harmonic transition-state theory on rev-vdW-DF2 predicts that MoO2Br2* dissociation to MoOBr2* + O* at the (110) surface of molybdenum (remark: this method missed its lab check on barriers; it probably has a faster way to split; further bonds break past the saddle) has a log10 of the forward rate coefficient in s⁻¹ at 200 °C of 8.9, a log10 of the forward rate coefficient in s⁻¹ at 300 °C of 9.5, a log10 of the forward rate coefficient in s⁻¹ at 400 °C of 10.0, a lg(k_rev/s⁻¹) at 300 °C, site-normalised, unit coverages of 8.1 and a log10 γ at 300 °C, γ = reaction probability per gas-surface collision of 0.0.

harmonic transition-state theory on r²SCAN+rVV10//rev-vdW-DF2 predicts that hydrogen transfer from adsorbed BHN(C(CH3)(NCH3))(CH3) to the Ru(0001) surface leaving adsorbed BN(C(CH3)(NCH3))(CH3) (remark: the same calculation in rev-vdW-DF2 missed its lab check on barriers) has a log10 of the forward rate coefficient in s⁻¹ at 200 °C of 11.7, a log10 of the forward rate coefficient in s⁻¹ at 300 °C of 12.1, a log10 of the forward rate coefficient in s⁻¹ at 400 °C of 12.3 and a lg(k_rev/s⁻¹) at 300 °C, site-normalised, unit coverages of 10.0.

harmonic transition-state theory on optB88-vdW//rev-vdW-DF2 predicts that the reaction Rh(MeCp)(chd)* → Rh(cyclo[C(CH2)CHCHCHCH])(chd)* + H* on Rh(111) (chd: 1,3-cyclohexadiene) (remark: the same calculation in rev-vdW-DF2 missed its lab check on barriers) has a log10 of the forward rate coefficient in s⁻¹ at 200 °C of 9.2, a log10 of the forward rate coefficient in s⁻¹ at 300 °C of 9.9, a log10 of the forward rate coefficient in s⁻¹ at 400 °C of 10.3, a lg(k_rev/s⁻¹) at 300 °C, site-normalised, unit coverages of -8.3 and a log10 γ at 300 °C, γ = reaction probability per gas-surface collision of 0.0.

harmonic transition-state theory on optB88-vdW//rev-vdW-DF2 predicts that the reaction Ir(MeCp)(cod)* + O* → Ir(cyclo[C(CH2)CHCHCHCH])(cod)* + OH* on Ir(111) (cod: 1,5-cyclooctadiene) (remark: the same calculation in rev-vdW-DF2 missed its lab check on barriers) has a log10 of the forward rate coefficient in s⁻¹ per surface site at 200 °C, for unit coverages of the reactants of 0.8, a log10 of the forward rate coefficient in s⁻¹ per surface site at 300 °C, for unit coverages of the reactants of 2.8, a log10 of the forward rate coefficient in s⁻¹ per surface site at 400 °C, for unit coverages of the reactants of 4.3 and a lg(k_rev/s⁻¹) at 300 °C, site-normalised, unit coverages of -16.3.